When monoclinic Mn2CoGaN (C2/m) is calculated with r2SCAN, the largest on-site spin moment (sphere-integrated) is 2.93 μ_B.

We ran r2SCAN+U+rVV10 on CsLiFe2I8 (P-3) and found that its largest on-site spin moment (sphere-integrated) is 3.82 μ_B.

When hexagonal Mn4AuGaC2 (P-6m2) is calculated with r2SCAN, the largest on-site spin moment (sphere-integrated) is 2.70 μ_B, the mean spin-splitting energy over the uppermost 1 eV of the occupied bands is 0.032 eV, the splitting between spin-up and spin-down bands averaged over the bottom 1 eV of empty states is 0.023 eV, the maximum current spin polarization is 0.0 % and the energy of the most stable non-altermagnetic spin configuration with respect to the most stable altermagnetic one is 3.1 meV per magnetic atom.

We ran r2SCAN+U on monoclinic Cs2CrP3O10 (P2_1/c) and found that its largest on-site spin moment (sphere-integrated) is 2.43 μ_B, its mean spin-splitting energy over the uppermost 1 eV of the occupied bands is 0.005 eV, its splitting between spin-up and spin-down bands averaged over the bottom 1 eV of empty states is 0.005 eV and its energy of the most stable non-altermagnetic spin configuration with respect to the most stable altermagnetic one is 0.0 meV per magnetic atom.

When Co2TiSe3 (P21/m) is calculated with r2SCAN+rVV10, the largest on-site spin moment (sphere-integrated) is 1.85 μ_B.

When triclinic ordered NaHg0.5Zn0.5F4 (P-1) is calculated with r2SCAN, the largest on-site spin moment (sphere-integrated) is 0.33 μ_B.

We ran r2SCAN on monoclinic Zr3CoGe3 (C2/m) and found that its largest on-site spin moment (sphere-integrated) is 0.66 μ_B.

When hexagonal Mn2GaN (P6_3/mmc) is calculated with r2SCAN, the largest on-site spin moment (sphere-integrated) is 3.04 μ_B and the energy of the most stable non-altermagnetic spin configuration with respect to the most stable altermagnetic one is -136 meV per magnetic atom.

When tetragonal Sr8GaRh3O16 (I-42m) is calculated with r2SCAN, the largest on-site spin moment (sphere-integrated) is 0.83 μ_B.

When orthorhombic GaVSe3 (Pnma) is calculated with r2SCAN, the largest on-site spin moment (sphere-integrated) is 1.85 μ_B, the mean spin-splitting energy over the uppermost 1 eV of the occupied bands is 0.015 eV, the splitting between spin-up and spin-down bands averaged over the bottom 1 eV of empty states is 0.004 eV and the energy of the most stable non-altermagnetic spin configuration with respect to the most stable altermagnetic one is 1.5 meV per magnetic atom.

We ran r2SCAN on monoclinic GaCrS3 (C2/c) and found that its largest on-site spin moment (sphere-integrated) is 2.74 μ_B.

We ran r2SCAN on orthorhombic VPd3Pt (Cmcm) and found that its largest on-site spin moment (sphere-integrated) is 1.54 μ_B.